Simulation summary

m-HfO2, strontium–tungsten complex (Sr_Hf–W_Hf), most favourable atomic arrangement for each defect charge
functional: hybrid DFT (HSE06)
remark: the supercell may bias an open shell's anisotropy; not checked against measurements
(-1/-2) charge transition level above the VBM at -1.5% hydrostatic volume change: 4.087 eV
(-1/-2) charge transition level above the VBM at +1.5% hydrostatic volume change: 3.935 eV
ε(-1/-2) − E_VBM at +2% biaxial (001) strain: 3.910 eV
(-1/-2) charge transition level above the VBM at -1% strain under uniaxial stress along [100]: 4.049 eV
(-1/-2) charge transition level above the VBM at +1% strain under uniaxial stress along [100]: 3.949 eV

sapphire (Al2O3), gallium–oxygen complex (Ga_Al–O_i), most favourable atomic arrangement for each defect charge
functional: hybrid DFT (HSE06)
remark: the supercell may bias an open shell's anisotropy; not checked against measurements
(+1/0) charge transition level above the VBM at -1.5% hydrostatic volume change: 1.301 eV
(+1/0) charge transition level above the VBM at +1.5% hydrostatic volume change: 1.393 eV
ε(+1/0) − E_VBM at -2% biaxial (001) strain: 1.204 eV
ε(+1/0) − E_VBM at +2% biaxial (001) strain: 1.222 eV
thermodynamic transition level (+1/0) relative to the valence band maximum, uniaxial stress along [100] giving -1% strain, energetically preferred orientation: 1.319 eV
thermodynamic transition level (+1/0) relative to the valence band maximum, uniaxial stress along [100] giving +1% strain, energetically preferred orientation: 1.337 eV